Calculated properties

Task: estimate the PBEsol+D3 result for C$_2$H$_8$FN$_4$O$_4$P [Cc].
Answer: calculated min. direct gap 5.034 eV

Q: What does MACE-MPA-0 (machine-learned potential) give for BaSc2HfO6 [P4/mmm]?
A: The E$_{form}$ is -3.01 eV/atom.

Task: estimate the DFT-HSE06 result for C6H18F2N2Pd [C2/m].
Answer: calculated bandgap energy 4.35 eV

Task: estimate the DFT-HSE06 result for KTlInF$_7$ [Imma] (Imm2 site ordering, fraction of unlike pairs = 0%).
Answer: volume per atom 16.0 Å^3/atom

Q: What does v2-sregTM give for GaAlNBi [Pmn2$_1$] (biaxially strained by +3.6% in the (010) plane, cell otherwise fixed)?
A: The density of electronic states g(E) within roughly 0.2 eV on either side of the Fermi level is 0.308 states/eV per atom.

Task: estimate the MACE-MPA-0 (machine-learned potential) result for Ti$_3$Ir$_2$PdZnIn$_2$ [Amm2].
Answer: E$_{form}$ -0.52 eV/atom

Task: estimate the BLYP result for IrIn2 [Fm-3m] (on the lattice of IrPb2).
Answer: incompressibility 30 GPa

Q: What does DFT-HSE06 give for Sc$_3$O [P6$_3$22] (under biaxial strain of +1.5% in the (0001) plane)?
A: The calculated bandgap energy is 0.00 eV.

Task: estimate the MACE-MPA-0 (machine-learned potential) result for MnAuCoGe [F-43m].
Answer: volume per atom 14.6 Å^3/atom

Q: What does DFT-HSE06 give for Ca$_2$BiInS$_5$ [Cmc2$_1$]?
A: The distance from sulfur to the furthest atom in its first coordination sphere is 3.424 Å.

Q: What does MN15-L give for 1T-ZrTe$_2$ [P-3m1] (uniaxially strained by +0.8% along [1-100])?
A: The density of electronic states g(E) within roughly 0.2 eV on either side of the Fermi level is 0.249 states/eV per atom and the average electron speed at the Fermi level is 4.020 10⁵ m/s.

Task: estimate the r²SCAN+D3(BJ) result for C4H5BrN2O [P-1] (at 2 GPa).
Answer: unit-cell parameter a 6.201 Å, unit-cell parameter b 6.780 Å, unit-cell parameter c 6.821 Å, ρ 2.344 g/cm³, mean NN distance 1.225 Å and shortest bond length from H to its first coordination sphere 1.007 Å

Q: What does TASK give for CO2-III [Cmce] (at 2 GPa)?
A: The calculated min. direct gap is 9.238 eV.

Task: estimate the DFT-PBEsol result for MgFeCl$_6$ [R-3] (AFM, alternating (10-10) planes).
Answer: volume per atom 20.1 Å^3/atom

Q: What does PET-OMAD-S (machine-learned potential) give for CsAlSe$_3$ [Cc]?
A: The volume per atom is 32.0 Å^3/atom.

Q: What does DFT-HSE06 give for Sr$_3$Lu$_4$O$_9$ [R3]?
A: The calculated bandgap energy is 4.99 eV.

Q: What does DFT (LDA) give for ordered Cd$_{0.5}$Zn$_{0.5}$SnO$_2$ [Imm2]?
A: The calculated bandgap energy is 0.77 eV.

Task: estimate the LDA (VWN) result for CrCu$_2$Pd [Fm-3m] (remark: not the ground state).
Answer: density of electronic states g(E) within roughly 0.2 eV on either side of the Fermi level 1.111 states/eV per atom, average electron speed at the Fermi level 2.455 10⁵ m/s, electron spin polarization in an energy window around E$_F$ 51.34 % and largest local spin magnetic moment μ$_{spin}$ 3.079 μ_B

Q: What does CAM-B3LYP give for ordered Cd$_{0.625}$Mg$_{0.375}$Se$_{0.75}$Te$_{0.25}$ [R3m]?
A: The calculated min. direct gap is 3.422 eV.

Task: estimate the HSE12 result for ZrTiFe2Ir2In2 [P-4m2].
Answer: calculated min. direct gap 1.530 eV

Task: estimate the MACE-MPA-0 (machine-learned potential) result for CaGa$_2$S$_4$ [I422].
Answer: frequency of the lowest Γ-point optical mode (negative values denote imaginary frequencies) 67.45 cm-1

Q: What does AM05 give for Ge$_3$C$_4$ [C2/m] (remark: doubtful: it includes the strain energy of another functional's geometry)?
A: The E$_{form}$ is 0.61 eV/atom.

Q: What does PET-OMat-S (machine-learned potential) give for ordered Zr$_{0.25}$Ti$_{1.75}$N [Amm2]?
A: The volume per atom is 12.9 Å^3/atom.

Q: What does DFT-HSE06 give for Cu2CdSiTe4 [Ama2] (+4.5% shear strain between [100] and [010])?
A: The mean NN distance is 2.589 Å, the shortest bond length from Si to its first coordination sphere is 2.536 Å and the distance from silicon to the furthest atom in its first coordination sphere is 2.555 Å.